DFT results

molybdenum nitride MoN [Pnma], Os-for-N substitution by RPBE on r²SCAN geometries (remark: not checked against measurements; the perfect host can distort, which makes this less sure) → solution energy (against bulk Os and N2) 7.05 eV
tantalum silicide TaSi2 [P6_222], Nb-for-Si substitution, chemical potentials bounded by the elemental phases or spontaneous vacancy formation, competing compounds not considered by optB86b-vdW on r²SCAN geometries (remark: not checked against measurements) → solution energy (Ta-rich, Nb from bulk Nb) 1.28 eV, solution energy (Si-rich, Nb from bulk Nb) 1.96 eV
vanadium nitride VN [P-6m2], Mn at an interstitial site by r2SCAN meta-GGA (remark: not checked against measurements) → solution energy (against bulk Mn) 8.16 eV
RhSi [Pnma], K on Si's site, rich limits set by the pure elements or spontaneous vacancies, ignoring other compounds by RPBE on r²SCAN geometries (remark: not checked against measurements) → solution energy (Rh-rich, K from bulk K) 4.10 eV, solution energy (Si-rich, K from bulk K) 5.68 eV
interstitial Ta in amorphous Hf41Si11N48, initially placed in the largest voids and relaxed, averaged over sites by RPBE on r²SCAN geometries (remark: not checked against measurements; a learned potential made the glass) → solution energy (against bulk Ta) 0.97 eV
Ta4N3 [I4/mmm], interstitial Re, vacancy-ordered rock-salt structure by PBEsol on r²SCAN geometries (remark: not checked against measurements) → solution energy (against bulk Re) 8.18 eV
ScAl intermetallic [Pm-3m], helium trapped by the aluminum vacancy, He surrounded by 8 Sc and 6 Al, including the cost of creating the vacancy, relative to gas-phase He and pure elemental Al by RPBE on rescaled r²SCAN geometries (remark: not checked against measurements) → solution energy (without zero-point energy) 2.74 eV, solution energy (with zero-point energy from r2SCAN) 2.79 eV
zirconium boride ZrB2 [P6/mmm], Bi-for-Zr substitution, chemical potentials bounded by the elemental phases or spontaneous vacancy formation, competing compounds not considered by PBEsol on r²SCAN geometries (remark: not checked against measurements; may not be converged with the cell's size) → solution energy (Zr-rich, Bi from bulk Bi) 8.11 eV, solution energy (B-rich, Bi from bulk Bi) 4.87 eV
Ti2CN [I4_1/amd], Mg at an interstitial site, alloy with an ordered atomic arrangement by PBEsol on r²SCAN geometries (remark: not checked against measurements) → solution energy (against bulk Mg) 8.96 eV
interstitial Mn in amorphous Si3N4, charge state +1, E_F at midgap, averaged over the lowest-energy site of each cell by DD-PBE0 on r²SCAN geometries (remark: not checked against measurements; a learned potential made the glass; the guest binds to a flaw of the glass in some cells) → solution energy (against a free Mn atom) -2.49 eV
interstitial Co in amorphous GeSe, charge state -1, E_F at midgap, averaged over the lowest-energy site of each cell by r2SCAN meta-GGA (remark: not checked against measurements; a learned potential made the glass; charge or spin leaves the guest in some cells) → solution energy (against bulk Co) -0.03 eV, solution energy (against a free Co atom) -4.66 eV
interstitial Ni in amorphous As2Se3, charge state +1, E_F at midgap, averaged over the lowest-energy site of each cell by HSE06 on r²SCAN geometries (remark: not checked against measurements; a learned potential made the glass; the guest binds to a flaw of the glass in some cells) → solution energy (against a free Ni atom) -3.72 eV
normal-density amorphous SiO2 prepared by bond switching with a single Ag interstitial, charge state +1, E_F at midgap, averaged over the lowest-energy site of each cell by PBEsol on r²SCAN geometries (remark: not checked against measurements; the glass is a bond-switching model) → solution energy (against bulk Ag) 2.00 eV, solution energy (against a free Ag atom) -1.09 eV
extra Sb atom in OSG (SiCOH) with a CH3:Si ratio of 1:3, charge state -1, E_F at midgap, averaged over the lowest-energy site of each cell by r2SCAN meta-GGA (remark: not checked against measurements; the glass is a bond-switching model) → solution energy (against bulk Sb) 3.74 eV, solution energy (against a free Sb atom) 1.20 eV
NiSi2 [Fm-3m], Ca on Ni's site, rich limits set by the pure elements or spontaneous vacancies, ignoring other compounds by PBEsol on r²SCAN geometries (remark: not checked against measurements) → solution energy (Ni-rich, Ca from bulk Ca) 5.42 eV, solution energy (Si-rich, Ca from bulk Ca) 4.07 eV
Ru2Al3 intermetallic [I4/mmm], Rh-for-Ru substitution, chemical potentials bounded by the elemental phases or spontaneous vacancy formation, competing compounds not considered by r2SCAN meta-GGA (remark: not checked against measurements) → solution energy (Ru-rich, Rh from bulk Rh) -0.80 eV, solution energy (Al-rich, Rh from bulk Rh) -2.72 eV
TaB2 [P6/mmm], Si on B's site by PBEsol on r²SCAN geometries (remark: not checked against measurements) → solution energy (against bulk Si and bulk B) 3.59 eV
TaN [P-6m2], In on N's site by optB86b-vdW on r²SCAN geometries (remark: not checked against measurements; may not be converged with the cell's size) → solution energy (against bulk In and N2) 13.38 eV
titanium nitride TiN [Fm-3m], Sb-for-Ti substitution by optB86b-vdW on r²SCAN geometries (remark: not checked against measurements) → solution energy (against bulk Sb and bulk Ti) 8.16 eV
a-Na2Si2O5, one He atom, most favorable site in one cell, center to nearest glass atom 2.71 Å before insertion, shortest contact after insertion 2.72 Å for He–Na by r²SCAN on r²SCAN+rVV10 geometries (remark: not checked against measurements; a learned potential made the glass) → solution energy (from the free gas, negative if bound) 0.01 eV
interstitial Nb in amorphous Si3N4, charge state +2, E_F at midgap, averaged over the lowest-energy site of each cell by DD-PBE0 on r²SCAN geometries (remark: not checked against measurements; a learned potential made the glass; the guest binds to a flaw of the glass in some cells) → solution energy (against a free Nb atom) -4.86 eV
interstitial Rh in amorphous Zn2SiO4, charge state +3, E_F at midgap, averaged over the lowest-energy site of each cell by r²SCAN+rVV10 on r²SCAN geometries (remark: not checked against measurements; a learned potential made the glass) → solution energy (against bulk Rh) 2.17 eV, solution energy (against a free Rh atom) -3.62 eV
Mo3Al intermetallic [Pm-3n], carbon trapped by the molybdenum vacancy, C coordination: 4 Mo + 2 Al, vacancy E_f included, reference states: C (diamond) and pure Mo by PBEsol on rescaled r²SCAN geometries (remark: not checked against measurements) → solution energy (without zero-point energy) 4.07 eV
niobium nitride NbN [P-6m2], Ag at an interstitial site by PBEsol on r²SCAN geometries (remark: not checked against measurements; a lower, disordered structure isn't counted) → solution energy (against bulk Ag) 13.33 eV